First-principles data

Within binary-encounter-Bethe (BEB) theory on G0W0 levels//ωB97X-D3(BJ), gaseous MgCl(NMe2) (name: chloro(dimethylamido)magnesium) (remark: not checked against measurements) is found to have a total electron-impact ionization cross section at 10 eV of 0.374 Å², a total electron-impact ionization cross section at 12 eV of 0.932 Å², a total electron-impact ionization cross section at 15 eV of 2.81 Å², a total electron-impact ionization cross section at 20 eV of 6.34 Å², a total electron-impact ionization cross section at 30 eV of 11.0 Å² and a total electron-impact ionization cross section at 50 eV of 14.5 Å².

Within binary-encounter-Bethe (BEB) theory on G0W0 levels//ωB97X-D3(BJ), gaseous MoO2(Me-amd)2 (name: bis(N,N'-dimethylacetamidinato)dioxomolybdenum) (remark: not checked against measurements) is found to have a total electron-impact ionization cross section at 10 eV of 0.727 Å², a total electron-impact ionization cross section at 12 eV of 2.28 Å², a total electron-impact ionization cross section at 15 eV of 5.98 Å², a total electron-impact ionization cross section at 20 eV of 14.5 Å², a total electron-impact ionization cross section at 30 eV of 26.8 Å² and a total electron-impact ionization cross section at 50 eV of 37.4 Å².

gaseous SbH2(OtBu) (name: (tert-butoxo)dihydridoantimony) was studied in binary-encounter-Bethe (BEB) theory on G0W0 levels//ωB97X-D3(BJ) (remark: not checked against measurements), where its total electron-impact ionization cross section at 10 eV equals 0.0691 Å², its total electron-impact ionization cross section at 12 eV equals 0.769 Å², its total electron-impact ionization cross section at 15 eV equals 2.83 Å², its total electron-impact ionization cross section at 20 eV equals 7.18 Å², its total electron-impact ionization cross section at 30 eV equals 13.3 Å² and its total electron-impact ionization cross section at 50 eV equals 18.0 Å².

Within binary-encounter-Bethe (BEB) theory on G0W0 levels//ωB97X-D3(BJ), gaseous GaCl2(NHtBu) (name: (tert-butylamido)dichlorogallium) (remark: not checked against measurements) is found to have a total electron-impact ionization cross section at 10 eV of 0.0665 Å², a total electron-impact ionization cross section at 12 eV of 0.422 Å², a total electron-impact ionization cross section at 15 eV of 2.86 Å², a total electron-impact ionization cross section at 20 eV of 8.22 Å², a total electron-impact ionization cross section at 30 eV of 15.7 Å² and a total electron-impact ionization cross section at 50 eV of 21.7 Å².

Within binary-encounter-Bethe (BEB) theory on Hartree-Fock orbitals with an ωB97M-V threshold, gaseous TiCl2(NH2) (name: amidodichlorotitanium) (remark: not checked against measurements) is found to have a total electron-impact ionization cross section at 10 eV of 0.0839 Å² and a total electron-impact ionization cross section at 12 eV of 0.224 Å².

Within binary-encounter-Bethe (BEB) theory on G0W0 levels//ωB97X-D3(BJ), gaseous InMe3(SMe2) (name: (dimethyl sulfide)trimethylindium) (remark: not checked against measurements) is found to have a total electron-impact ionization cross section at 10 eV of 0.554 Å², a total electron-impact ionization cross section at 12 eV of 1.65 Å², a total electron-impact ionization cross section at 15 eV of 4.45 Å², a total electron-impact ionization cross section at 20 eV of 10.1 Å², a total electron-impact ionization cross section at 30 eV of 18.1 Å² and a total electron-impact ionization cross section at 50 eV of 24.3 Å².

Within binary-encounter-Bethe (BEB) theory on G0W0 levels//ωB97X-D3(BJ), gaseous La(vinyl)3 (name: trivinyllanthanum) (remark: not checked against measurements) is found to have a total electron-impact ionization cross section at 10 eV of 0.726 Å², a total electron-impact ionization cross section at 12 eV of 2.68 Å², a total electron-impact ionization cross section at 15 eV of 5.62 Å², a total electron-impact ionization cross section at 20 eV of 10.5 Å², a total electron-impact ionization cross section at 30 eV of 17.1 Å² and a total electron-impact ionization cross section at 50 eV of 22.1 Å².

gaseous Si(NMe2)(OEt) (name: (dimethylamido)(ethoxo)silicon) was studied in binary-encounter-Bethe (BEB) theory on G0W0 levels//ωB97X-D3(BJ) (remark: not checked against measurements), where its total electron-impact ionization cross section at 10 eV equals 0.403 Å², its total electron-impact ionization cross section at 12 eV equals 1.21 Å², its total electron-impact ionization cross section at 15 eV equals 3.06 Å², its total electron-impact ionization cross section at 20 eV equals 7.31 Å², its total electron-impact ionization cross section at 30 eV equals 13.5 Å² and its total electron-impact ionization cross section at 50 eV equals 18.5 Å².

Within binary-encounter-Bethe (BEB) theory on G0W0 levels//ωB97X-D3(BJ), gaseous TiF3(NMe2) (name: (dimethylamido)trifluorotitanium) (remark: not checked against measurements) is found to have a total electron-impact ionization cross section at 10 eV of 0.0250 Å², a total electron-impact ionization cross section at 12 eV of 0.242 Å², a total electron-impact ionization cross section at 15 eV of 0.799 Å², a total electron-impact ionization cross section at 20 eV of 3.54 Å², a total electron-impact ionization cross section at 30 eV of 8.15 Å² and a total electron-impact ionization cross section at 50 eV of 12.6 Å².

gaseous TiMeF2 (name: difluoro(methyl)titanium) was studied in binary-encounter-Bethe (BEB) theory on Hartree-Fock orbitals with an ωB97M-V threshold (remark: not checked against measurements), where its total electron-impact ionization cross section at 10 eV equals 0.0451 Å² and its total electron-impact ionization cross section at 12 eV equals 0.226 Å².

Within binary-encounter-Bethe (BEB) theory on G0W0 levels//ωB97X-D3(BJ), gaseous SiCl3(Me-amd) (name: trichloro(N,N'-dimethylacetamidinato)silane) (remark: not checked against measurements) is found to have a total electron-impact ionization cross section at 10 eV of 0.0959 Å², a total electron-impact ionization cross section at 12 eV of 1.01 Å², a total electron-impact ionization cross section at 15 eV of 4.14 Å², a total electron-impact ionization cross section at 20 eV of 10.5 Å², a total electron-impact ionization cross section at 30 eV of 19.7 Å² and a total electron-impact ionization cross section at 50 eV of 27.1 Å².

Within binary-encounter-Bethe (BEB) theory on G0W0 levels//ωB97X-D3(BJ), gaseous SiMe2(NCO) (name: (isocyanato)dimethylsilicon) (remark: not checked against measurements) is found to have a total electron-impact ionization cross section at 10 eV of 0.267 Å², a total electron-impact ionization cross section at 12 eV of 0.648 Å², a total electron-impact ionization cross section at 15 eV of 1.79 Å², a total electron-impact ionization cross section at 20 eV of 4.93 Å², a total electron-impact ionization cross section at 30 eV of 9.54 Å² and a total electron-impact ionization cross section at 50 eV of 13.4 Å².

gaseous ZrEt4 (name: tetraethylzirconium) was studied in binary-encounter-Bethe (BEB) theory on G0W0 levels//ωB97X-D3(BJ) (remark: not checked against measurements), where its total electron-impact ionization cross section at 10 eV equals 0.780 Å², its total electron-impact ionization cross section at 12 eV equals 2.17 Å², its total electron-impact ionization cross section at 15 eV equals 5.77 Å², its total electron-impact ionization cross section at 20 eV equals 13.0 Å², its total electron-impact ionization cross section at 30 eV equals 22.9 Å² and its total electron-impact ionization cross section at 50 eV equals 30.2 Å².

Within binary-encounter-Bethe (BEB) theory on G0W0 levels//ωB97X-D3(BJ), gaseous Zr(SiCl3)Cl3 (name: trichloro(trichlorosilyl)zirconium) (remark: not checked against measurements) is found to have a total electron-impact ionization cross section at 10 eV of 0.00942 Å², a total electron-impact ionization cross section at 12 eV of 0.350 Å², a total electron-impact ionization cross section at 15 eV of 3.59 Å², a total electron-impact ionization cross section at 20 eV of 10.5 Å², a total electron-impact ionization cross section at 30 eV of 19.4 Å² and a total electron-impact ionization cross section at 50 eV of 26.0 Å².

gaseous Ti(OMe)4(NHMe2) (name: (dimethylamine)tetramethoxotitanium) was studied in binary-encounter-Bethe (BEB) theory on G0W0 levels//ωB97X-D3(BJ) (remark: not checked against measurements), where its total electron-impact ionization cross section at 10 eV equals 0.119 Å², its total electron-impact ionization cross section at 12 eV equals 1.49 Å², its total electron-impact ionization cross section at 15 eV equals 4.26 Å², its total electron-impact ionization cross section at 20 eV equals 11.3 Å², its total electron-impact ionization cross section at 30 eV equals 21.7 Å² and its total electron-impact ionization cross section at 50 eV equals 30.7 Å².

Within binary-encounter-Bethe (BEB) theory on G0W0 levels//ωB97X-D3(BJ), gaseous GeHEt (name: ethylhydridogermanium) (remark: not checked against measurements) is found to have a total electron-impact ionization cross section at 10 eV of 0.358 Å², a total electron-impact ionization cross section at 12 eV of 1.08 Å², a total electron-impact ionization cross section at 15 eV of 2.46 Å², a total electron-impact ionization cross section at 20 eV of 5.04 Å², a total electron-impact ionization cross section at 30 eV of 8.40 Å² and a total electron-impact ionization cross section at 50 eV of 10.6 Å².

gaseous TeMe(SiH3) (name: methyl(silyl)tellurium) was studied in binary-encounter-Bethe (BEB) theory on G0W0 levels//ωB97X-D3(BJ) (remark: not checked against measurements), where its total electron-impact ionization cross section at 10 eV equals 0.676 Å², its total electron-impact ionization cross section at 12 eV equals 1.77 Å², its total electron-impact ionization cross section at 15 eV equals 3.86 Å², its total electron-impact ionization cross section at 20 eV equals 7.30 Å², its total electron-impact ionization cross section at 30 eV equals 11.5 Å² and its total electron-impact ionization cross section at 50 eV equals 13.8 Å².